Calculations on Ge3Si3N8 (space group P-6) (+2% biaxial strain in the (0001) plane, other dimensions held) with PBE yield a mean distance to the nearest neighbour of 1.798 Å, a shortest distance from N to its first shell of neighbours of 1.768 Å and a longest distance from N to its first shell of neighbours of 1.902 Å.
With PBEsol, we obtain for BiGaN₂ (space group P3m1) (lattice fixed to that of InGaN₂) a mean distance to the nearest neighbour of 1.960 Å and a mean distance from the Bi site to its 4 nearest neighbours of 2.235 Å.
With PBEsol, we obtain for NbCo₂Mo (space group P4mm) (lattice fixed to that of NbW₂Mo) a mean distance to the nearest neighbour of 2.584 Å and a mean distance from the Co site to its first shell of neighbours of 2.849 Å.
With PBEsol, we obtain for AuAg₂ (space group I4/mmm) (lattice fixed to that of AuCu₂) a mean distance to the nearest neighbour of 2.576 Å and a mean distance from the Ag site to its 14 nearest neighbours of 2.755 Å.